Simulation summary

rev-vdW-DF2 run on reaction Al(Me-amd)(C2H5)2* → Al(Me-amd)(C2H5)* + C2H5* on Al-terminated RuAl(100), Me-amd: N,N'-dimethylacetamidinate finished: Al-C distance in the transition state (breaking bond) = 3.53 Å, magnitude of the transition state's imaginary frequency (rigid slab) = 29 cm-1, net Bader charge on the adsorbate in the transition state = -2.09 e, zero-point correction to the forward barrier = -0.08 eV
rev-vdW-DF2 run on reaction Al(C2H5)(Cp)* → Al(Cp)* + C2H5* on Al-terminated θ-CuAl2(001) (remark: the path may not begin at the reactant's pose) finished: Al-C distance in the transition state (breaking bond) = 2.61 Å, magnitude of the transition state's imaginary frequency (rigid slab) = 21 cm-1, zero-point correction to the forward barrier = -0.01 eV
rev-vdW-DF2 run on the reaction Al(CH3)ClF* → AlClF* + CH3* on Al/Ir-terminated IrAl(110) (remark: an earlier saddle may be higher) finished: Al-C distance in the transition state (breaking bond) = 2.89 Å, magnitude of the transition state's imaginary frequency (rigid slab) = 23 cm-1, net Bader charge on the adsorbate in the transition state = 0.33 e, zero-point correction to the forward barrier = 0.01 eV
rev-vdW-DF2 run on the reaction Al(CH3)3* → Al(CH3)2* + CH3* on Al/Ni-terminated NiAl(110) precovered with 22.4 Ni per nm², 0.94 nm² cell (remark: the surface itself rearranges) finished: Al-C distance in the transition state (breaking bond) = 2.69 Å, magnitude of the transition state's imaginary frequency (rigid slab) = 52 cm-1, net Bader charge on the adsorbate in the transition state = 0.58 e, zero-point correction to the forward barrier = -0.02 eV
rev-vdW-DF2 run on AlH(CH3)F* → AlHF* + CH3* on Al-terminated γ-TiAl(110) finished: Al-C distance in the transition state (breaking bond) = 3.57 Å, magnitude of the transition state's imaginary frequency (rigid slab) = 55 cm-1, net Bader charge on the adsorbate in the transition state = -1.54 e, zero-point correction to the forward barrier = -0.02 eV
rev-vdW-DF2 run on reaction Al(CH3)(Cp)* → Al(Cp)* + CH3* on Al/Rh-terminated RhAl(110) finished: Al-C distance in the transition state (breaking bond) = 2.45 Å, magnitude of the transition state's imaginary frequency (rigid slab) = 149 cm-1, net Bader charge on the adsorbate in the transition state = 0.31 e, zero-point correction to the forward barrier = 0.00 eV
rev-vdW-DF2 run on Al(CH3CH(CH2)CH3)3I* + ScI2* → Al(CH3CH(CH2)CH3)2I* + Sc(CH3CH(CH2)CH3)I2* on the Al/Sc-terminated Al3Sc(111) surface (remark: the saddle is only one stage's, and another may be higher; the barrier may be too low, as DFT didn't follow the whole path; DFT didn't follow the whole path) finished: Al-C distance in the transition state (breaking bond) = 3.12 Å, C-Sc distance in the transition state (forming bond) = 2.30 Å, magnitude of the transition state's imaginary frequency (rigid slab) = 46 cm-1, net Bader charge on the adsorbate in the transition state = -0.57 e, zero-point correction to the forward barrier = -0.04 eV
rev-vdW-DF2 run on reaction Al(C2H5)* → Al* + C2H5* on Al-terminated Al3Ti(110) finished: Al-C distance in the transition state (breaking bond) = 2.48 Å, magnitude of the transition state's imaginary frequency (rigid slab) = 95 cm-1, net Bader charge on the adsorbate in the transition state = -0.70 e, zero-point correction to the forward barrier = -0.05 eV
rev-vdW-DF2 run on the reaction Al(C2H5)I* → AlI* + C2H5* on Al-terminated Al3Ta(110) (remark: the saddle has no imaginary mode on a rigid slab) finished: Al-C distance in the transition state (breaking bond) = 3.49 Å, net Bader charge on the adsorbate in the transition state = -1.02 e, zero-point correction to the forward barrier = -0.02 eV
rev-vdW-DF2 run on dissociation step *Al(CH3)3I → *Al(CH3)2I + *CH3 on the (110) facet of Mo (remark: a reactant or product has no intact minimum; further bonds break past the saddle) finished: Al-C distance in the transition state (breaking bond) = 2.68 Å, magnitude of the transition state's imaginary frequency (rigid slab) = 63 cm-1, net Bader charge on the adsorbate in the transition state = -0.55 e, zero-point correction to the forward barrier = 0.00 eV